Computed values

We ran LDA on the tetragonal V3Al (110) surface (P4/mmm) (8.6 Å slab) and found that its density of states within about 0.2 eV of the Fermi level is 1.097 states/eV per atom.
We ran BEEF-vdW on a thin film exposing the (110) face of YScIrZn (roughly 10 Å in thickness, outermost Sc sites occupied by Hf) and found that its density of states within about 0.2 eV of the Fermi level is 0.725 states/eV per atom.